{"formula": "a bilayer of H-WSTe (S-W-Te from the bottom) midway between AbA BcB and AbA CaC stacking", "case": "sites lettered from the bottom, anions in capitals", "xc": "DFT (LDA)", "remark": "not checked against measurements; rough, as the gap is nearly or fully closed", "total energy relative to the AbA BcB configuration [meV per unit cell]": 31.27, "d_int (distance between the layers' facing atomic planes) [angstrom]": 3.276, "Δφ (electrostatic potential in vacuum, above minus below) [mV]": 2511.5}